According to r²SCAN+U+rVV10, γ-FeO(OH) (Cmc2₁) has a net magnetization of 0.00 Bohr magnetons per atom. At the the bands' velocities (r²SCAN, with PBEsol's spin-orbit correction) level, ordered Ta₀.₇₅Nb₀.₂₅C (Pm3̄m) (spin-orbit: if heavy) shows a ħω_p (r2SCAN, incl. any SOC correction) of 8.01 eV. According to DFT (r2SCAN), PtCu7 (Fm-3m) has a mean atomic volume of 12.0 Å³ per atom. According to DFT (r2SCAN), NaGa₃(N₃)N₃ (Pmn2₁) has a bulk elastic modulus of 85 GPa.